Computed values

tetragonal FeRh₂S₄ (No. 141), Br atom occupying a S lattice site, 1 out of 16; DFT-HSE06; net spin moment of the cell 15 μB; largest spin moment on one atom 3.092 μB
ReO3-type O₃W, Ni atom occupying a W lattice site, 1 out of 8; DFT-r2SCAN (remark: doubtful: the moment doesn't fit the electron count, so bands are partly filled on this k-mesh); net spin moment of the cell 2.593 μB; largest spin moment on one atom 0.356 μB